Crystal & Space group & Case & Functional & Remark & Formation energy E$_{f}$ [eV] \\
\hline
CoTiSi & #129 & neutral silicon antisite on the cobalt site ($\mathrm{Si_{Co}}$), 24-atom supercell, referenced to the pure elements & hybrid DFT (HSE06) & doubtful: it includes the strain energy of another functional's geometry & 0.21 \\